Simulation summary

portlandite (CaH2O2), P replacing O, 1/12 substitution
functional: revPBE+D3(BJ)
net spin moment of the cell: 1 μB
largest spin moment on one atom: 0.723 μB

KMgSb [P63mc]
functional: HSE06@PBE
computed widest gap near the Fermi level: 1.252 eV
computed gap between filled and empty levels: 1.252 eV